{"compound": "rhombohedral SbI₃", "system": "geometry: r2SCAN-rVV10", "method": "G₀W₀@r2SCAN, plus r2SCAN's shift by spin-orbit coupling", "theoretical minimum direct band gap [eV]": 2.68, "experiment": "band gap 2.2 eV"}